Computed values

Within r2SCAN, the (210) facet of wurtzite-derived BeCN2 (remark: may be polar) is found to have a γ_surf of 1.87 J/m². The (10-1) facet of monoclinic thallium copper titanium sulfide (TlCu3Ti2S5) (P2_1/m) was studied in PBEsol, where its γ_surf equals 0.35 J/m². Within r2SCAN, the (210) facet of cubic francium sodium bismuth bromide (Fr2NaBiBr6) (Fm-3m) is found to have a γ_surf of 0.19 J/m². The (401) surface of VSI (C2/m) was studied in r2SCAN+rVV10, where its γ_surf equals 0.22 J/m².